Simulation summary

formula, system, theory, remark, result
amorphous InGaZnO₄ slab bearing 6.9 OH per square nanometer of surface, "band of the symmetric C-H stretch of CH3 bonded to C (2 modes per cell) at the reacting site before the step O-AlMe(OiPr)* + H2O → O-Al(OH)(OiPr)* + CH4 (earlier: AlMe2(OiPr) monomer binds at O-H and loses Me as CH4), 1.2 nm² cell", DFT-PBEsol, "not checked against measurements; one small patch, and a learned potential made the glass; rough, from few k-points", "infrared intensity (per cell, summed over both in-plane directions) 17 km/mol"
α-cristobalite SiO₂(101) surface with 4.9 single silanol groups per nm², "band of the symmetric C-H stretch of CH3 bonded to Mo (one mode per cell) at the reacting site after the step O-MoCl4* + AlMe3 → O-MoMeCl3* + AlMe2Cl (earlier: MoCl5 binds at O-H and loses Cl as HCl), 1.6 nm² cell", DFT-PBEsol, not checked against measurements; the product may have lower forms, "infrared intensity (per cell, field normal to the surface) 2.9 km/mol"
β-Si₃N₄(0001) functionalized with NH₂ at 6.0/nm² and NH at 6.0/nm², "band of the N-H stretch of hydrogen-bonded NH2 bonded to Si (the higher in wavenumber of 2 such; one mode per cell) at the reacting site after the step N-Hf(NH2)(NMe2)2* + NH3 → N-Hf(NH2)2(NMe2)* + HNMe2 (earlier: Hf(NMe2)4 binds at N-H and loses NMe2 as HNMe2, then NH3 replaces the grafted group's NMe2 with NH2, releasing HNMe2), 1.5 nm² cell", DFT-PBEsol, "not checked against measurements; another conformer than in r2SCAN+rVV10; the product may have lower forms; rough, from few k-points", "infrared intensity (per cell, summed over both in-plane directions) 360 km/mol"
bare (110)-oriented Mo, "band of the antisymmetric C-H stretch of CH3 bonded to Si (2 modes per cell) at the reacting site before the step F* + SiMe3* → SiMe3F (earlier: SiMe3F dissociates at its bond to F), 1.1 nm² cell", r2SCAN+rVV10, not checked against measurements, "infrared intensity (per cell, field normal to the surface) 3.7 km/mol"
otherwise H-saturated Si(110) surface, "band of the bend of SiH bonded to Ge and two Si (2 modes per cell) at the reacting site after the step SiH2Cl2(g) → SiH2Cl* + Cl* (at two bonded surface atoms (bare Si and bare Ge)), 1.3 nm² cell", DFT-PBEsol, "not checked against measurements; the product may have lower forms; rough, from few k-points", "infrared intensity (per cell, summed over both in-plane directions) 470 km/mol"
"(2×2)-O/Ru(0001), 0.25 ML in hcp hollow sites", "band of the symmetric C-H stretch of CH3 bonded to C (one mode per cell) at the reacting site after the step Pt(MeCp)Me3 → Pt(MeCp)Me2* + Me*, 1.0 nm² cell", rev-vdW-DF2, not checked against measurements; the product may have lower forms, "infrared intensity (per cell, field normal to the surface) 8.2 km/mol"
"hydroxylated monoclinic HfO2(-111), with 2.3 terminal OH and 2.3 bridging OH per nm²", "band of the Al-O stretch of O bonded to Al and two Hf (mixed with the skeletal bend at Hf bonded to six O; one mode per cell) at the reacting site after the step O-H* + AlEt3 → O-AlEt2* + C2H6, 1.3 nm² cell", DFT-PBEsol, not checked against measurements; the product may have lower forms, "infrared intensity (per cell, field normal to the surface) 96 km/mol"
clean GaAs(110), "band of the Ga-N stretch of N bonded to two C and Ga (mixed with the skeletal bend at N bonded to two C and Ga; the higher in wavenumber of 2 such; one mode per cell) at the reacting site after the step SiMe3(NMe2) → SiMe3* + NMe2*, 1.4 nm² cell", DFT-PBEsol, not checked against measurements; the product may have lower forms, "infrared intensity (per cell, field normal to the surface) 2.4 km/mol"
"hydroxylated α-Al2O3(0001), with 15.3 bridging OH per nm²", "band of the symmetric Si-C stretch of CH3 bonded to Si (one mode per cell) at the reacting site after the step O-H* + SiMe2(NMe2)2 → O-SiMe2(NMe2)* + HNMe2, 1.4 nm² cell", DFT-PBEsol, not checked against measurements; the product may have lower forms, "infrared intensity (per cell, field normal to the surface) 0.1 km/mol"
bare (111)-oriented Al, "band of the bend of CH bonded to two C (mixed with the C-C stretch of CH bonded to two C; bend of CH bonded to two C and Ru; the 3rd highest in wavenumber of 6 such; one mode per cell) at the reacting site after the step RuCp2 → Ru(C5H5)* + C5H5*, 1.1 nm² cell", rev-vdW-DF2, not checked against measurements; the product may have lower forms, "infrared intensity (per cell, field normal to the surface) 0.0 km/mol"
"Si0.5Ge0.5(100)-(2×1), with one H on each dimer atom", "band of the Si-H stretch of SiH bonded to three Ge (one mode per cell) at the reacting site before the step Si-H* + Hf(NEtMe)4 → Si-Hf(NEtMe)3* + HNEtMe, 1.2 nm² cell", DFT-PBEsol, not checked against measurements; one random arrangement of the alloy, "infrared intensity (per cell, field normal to the surface) 16 km/mol"
adsorbate-free rutile SnO₂(110), "band of the Sn-Cl stretch of Cl bonded to Sn (one mode per cell) at the reacting site after the step MoO2Cl2 → MoO2Cl* + Cl*, 1.3 nm² cell", DFT-PBEsol, "not checked against measurements; the product may have lower forms; less sure, as it couples to atoms that were held", "infrared intensity (per cell, field normal to the surface) 14 km/mol"
Ge(100)-(2×1) surface made up of H–Ge–Ge–SH dimers with all SH groups on one side of the row, "band of the Mo-O stretch of O bonded to Mo (the higher in wavenumber of 2 such; one mode per cell) at the reacting site after the step S-H* + MoO2Cl2 → S-MoO2Cl* + HCl, 1.3 nm² cell", rev-vdW-DF2, not checked against measurements; the product may have lower forms, "infrared intensity (per cell, field normal to the surface) 39 km/mol"
bare (110)-oriented W, "band of the W-F stretch of F bonded to Mo and W (mixed with the antisymmetric Mo-F stretch of F bonded to Mo and W; 3 modes per cell) at the reacting site after the step MoF6 → MoF5* + F*, 1.1 nm² cell", r2SCAN+rVV10, not checked against measurements; the product may have lower forms, "infrared intensity (per cell, field normal to the surface) 1.0 km/mol"
4H-SiC(0001) with 1 ML of H atop the surface Si atoms, "band of the umbrella of CH3 bonded to N (mixed with the antisymmetric deformation of CH3 bonded to N; 6 modes per cell) at the reacting site after the step Si-H* + Hf(NMe2)4 → Si-Hf(NMe2)3* + HNMe2, 1.0 nm² cell", DFT-PBEsol, not checked against measurements; the product may have lower forms, "infrared intensity (per cell, field normal to the surface) 5.4 km/mol"
OH-terminated monoclinic ZrO₂(001) (7.5 bridging OH nm⁻²), "band of the bend of OH bonded to two Zr (the 4th highest in wavenumber of 4 such; one mode per cell) at the reacting site after the step O-H* + MoO2Cl2 → O-MoO2Cl* + HCl, 1.1 nm² cell", DFT-PBEsol, "not checked against measurements; the product may have lower forms; less sure, as it couples to atoms that were held; rough, from few k-points", "infrared intensity (per cell, summed over both in-plane directions) 270 km/mol"
bare Co(0001), "band of the symmetric C-H stretch of CH2 bonded to C and S (one mode per cell) at the reacting site after the step EtSH → SEt* + H* (EtSH dissociates at a bond to H), 0.8 nm² cell", r2SCAN+rVV10, not checked against measurements; the product may have lower forms, "infrared intensity (per cell, field normal to the surface) 2.0 km/mol"